Within optB88-vdW//rev-vdW-DF2, Rh(CO)<sub>3</sub> on O/Rh(111) at an O precoverage of 4.0 atoms/nm² (cell cross-section 1.01 nm^2) (remark: the same calculation in rev-vdW-DF2 missed its lab check on clean surfaces; the layer rearranges into a higher form than its reference, and a lower one may exist; the search may have missed a lower arrangement of the layer) is found to have a formation energy taking Rh(s), CH<sub>4</sub>(g), H<sub>2</sub>O(g) and H<sub>2</sub>(g) as the reference states of 3.72 eV and a ΔE<sub>ads</sub> relative to the clean surface (positive = weaker adsorption) of 0.53 eV.
Within r2SCAN+rVV10//rev-vdW-DF2, CH<sub>2</sub>NCH<sub>2</sub> adsorbed on the N/Ti-terminated TiN(100) surface (remark: the same calculation in rev-vdW-DF2 missed its lab check) is found to have an E<sub>f</sub> [CH<sub>4</sub>(g)/NH<sub>3</sub>(g)/H<sub>2</sub>(g) reference] of 2.86 eV.